Simulation summary

SiOCH model surface of methylated a-SiO2 (2.8 Si-CH3/nm², 1.4 OH/nm²), reaction [CHO2]* + Ru(EtCp)2 → EtCp* + [CHO2]Ru(EtCp) (Ru(EtCp)2 = bis(ethylcyclopentadienyl)ruthenium) at a full inhibitor layer of HCOOH (bound by HCOOH + OH* → CHO2* + H2O; 1.4 per nm²), 1.45 nm² cell; r²SCAN+rVV10 (remark: not checked against measurements; from a constrained structure, not a true saddle; one patch of a glass that a learned potential made; the slab may have a lower form); TS energy relative to separated reactants: 2.75 eV; activation barrier relative to the adsorbed state: 3.43 eV